DFT results

DD-PBE0 on HSE06 geometries gives the sodium–copper complex (NaZn–CuZn) in zinc oxide (charge -1, spin 1/2, about Cs symmetry, nucleus: Zn with 4 O at 1.95 to 1.98 Å, 3.25 Å from the atom with the most spin, mean of 2 alike) (remark: the isotropic part lacks core polarization) an isotropic hyperfine coupling constant of ⁶⁷Zn of -1.36 MHz and a b(⁶⁷Zn) (hyperfine convention A∥ = a + 2b) of 0.10 MHz.